Calculations on In substituting for Cd in Li2CdGeSe4 (space group I-42m) (1 in 5) with WC (remark: doubtful: it includes the strain energy of another functional's geometry) yield a substitutional energy of 0.4 eV.
With SevenNet-l3i5 (machine-learned potential), we obtain for a Sb atom occupying a Te lattice site in Pt2S2SeTe (space group Pm, #6) (substituted fraction x = 1/8) (remark: doubtful: it includes the strain energy of another functional's geometry) a substitutional energy of -0.2 eV.
With LDA, we obtain for Bi substituting for Se (site 1 of 2) in Mo2S2SeTe (space group P3m1) (1 in 6) (remark: doubtful: it includes the strain energy of another functional's geometry) a substitutional energy of 2.1 eV.
Calculations on a Ga atom occupying a Si lattice site in Ta2Si (space group Ibam, #72) ((100)-oriented, in-plane biaxial strain of -1%, 1 of 8 sites doped) with GGA-PBE (remark: doubtful: it includes the strain energy of another functional's geometry) yield a substitutional energy of 1.1 eV.